Q: What does r²SCAN+rVV10 with HSE06 band edges give for the Ni₃Se₂(10-11)/Gd₂O₃(110) interface (remark: this method failed a lab check: a barrier's change between two metals on one substrate; 4f levels left out)?
A: The n-type barrier height is 2.71 eV and the p-type barrier height is 2.69 eV.

Q: What does r²SCAN+rVV10 with HSE06 band edges give for the Al(100)/CuAlTe₂(103) interface, coincidence cell 4 (remark: this method failed a lab check: a barrier's change between two metals on one substrate)?
A: The n-type barrier height is 1.39 eV and the p-type barrier height is 0.723 eV.

Task: estimate the r²SCAN+rVV10 with HSE06 band edges result for single-layer TiS₃ on a Pt(111) electrode (remark: this method failed a lab check: a barrier's change between two contacts, against spectra).
Answer: n-type barrier height 0.211 eV and p-type barrier height 0.904 eV

Task: estimate the r²SCAN with HSE06 band edges result for Zr on Ge(001).
Answer: n-type barrier height 0.287 eV and p-type barrier height 0.366 eV

Task: estimate the r²SCAN+rVV10 with HSE06 band edges result for Fm-3m Pt(100) on F-43m CdSe(110), fit 2 (remark: this method failed a lab check: a barrier's change between two metals on one substrate).
Answer: n-type barrier height 0.183 eV and p-type barrier height 1.21 eV
In the lab, Pt on CdSe shows a Schottky barrier for electrons of 0.37 eV (300 K, n-type, highest reported value).

Q: What does r²SCAN+rVV10 with HSE06 band edges give for P-6m2 MoP(10-11) on Cmcm InPO4(001) (remark: this method failed a lab check: a barrier's change between two metals on one substrate)?
A: The n-type barrier height is 2.07 eV and the p-type barrier height is 2.46 eV.

Task: estimate the r²SCAN with hybrid band edges result for amorphous Ge0.9Zr0.1O2 on GaN (remark: a learned potential made the glass; this method failed a lab check: barrier for electrons).
Answer: electron barrier height 1.38 eV

Q: What does r²SCAN+rVV10 with HSE06 band edges give for the Au(111)/Si₂CN₄(100) interface (remark: this method failed a lab check: a barrier's change between two metals on one substrate)?
A: The n-type barrier height is 3.91 eV and the p-type barrier height is 1.86 eV.